Calculated properties

formula; space group; case; method; result; lab value
C6Cr23; Fm-3m; B_C center, on 1 of 6 sublattice sites; r2SCAN; "unit cell dimension a 10.51 Å; mean distance between the dopant and its 8 nearest neighbours 2.128 Å; ΔV_atom/V_atom 0.685 %"; -
GaAl4As2Sb3; P1; -; r2SCAN; "unit cell dimension a 4.223 Å; cell length b 5.948 Å; length of lattice vector c 11.19 Å"; -
CaPdBN; P4/nmm; -; r2SCAN; "unit cell dimension a 3.767 Å; length of lattice vector c 7.593 Å"; a = 3.774, c = 7.609 Å (tetragonal)
zinc-blende SiGe; F-43m; Se substituting for Si, 1 in 27; r2SCAN; "unit cell dimension a 5.558 Å; mean distance between the dopant and its 4 nearest neighbours 2.588 Å; ΔV_atom/V_atom 0.675 %"; -
Co5Rh2Ru3; P3m1; Fe_Ru center (site 3 of 3), with 16.7% iron; r2SCAN; "unit cell dimension a 2.620 Å; length of lattice vector c 20.67 Å; mean distance between the dopant and its 12 nearest neighbours 2.605 Å; ΔV_atom/V_atom -0.454 %"; -
AcBiCd2O6; R3; Cl_O center (site 1 of 2), on 1 of 18 sublattice sites; r2SCAN; "unit cell dimension a 5.884 Å; length of lattice vector c 15.73 Å; mean distance between the dopant and its 4 nearest neighbours 2.810 Å; ΔV_atom/V_atom 4.481 %"; -
Bi2InO6Sc; R3; Pb_Bi center (site 2 of 2), on 1 of 8 sublattice sites; r2SCAN; "unit cell dimension a 5.791 Å; length of lattice vector c 14.52 Å; mean distance between the dopant and its 6 nearest neighbours 2.417 Å; ΔV_atom/V_atom -0.555 %"; -
AgBiZn; C2/m; -; PBEsol; "unit cell dimension a 8.160 Å; cell length b 4.579 Å; length of lattice vector c 7.898 Å"; -